Within PBEsol, TiSi₂C₃ [I4̄m2] (+3% biaxial strain in the (001) plane) is found to have a hole effective mass (harmonic mean over directions) of 0.761 m_0, a VRH shear modulus G of 88.94 GPa, an E_VRH of 228.2 GPa, an elastic stiffness constant C11 of 352.7 GPa and an elastic stiffness constant C12 of 49.55 GPa.
Within PW91, MgZnSSe [Pmm2] (+2.4% biaxial strain in the (010) plane, other dimensions held) is found to have a hole effective mass (harmonic mean over directions) of 0.416 m_0, a strain-induced change in total energy of 10.14 meV per atom and a mean in-plane stress (negative in compression) of 2.710 GPa.